First-principles data

[LAK on r2SCAN geometries] amorphous InGaZnO4 (cooled at 3 K/ps), O atom (bonded to 2 In and 2 Zn; 3.47 Å from the defect) at interstitial H (charge +1; as a hydroxyl; nearest metals Zn at 2.5 Å, Zn at 2.6 Å, In at 2.7 Å, Zn at 2.9 Å and Zn at 3.0 Å) (remark: such values missed their lab check; a learned potential made the glass): ¹⁷O quadrupole coupling C_Q (eQV_zz/h) = 2.49 MHz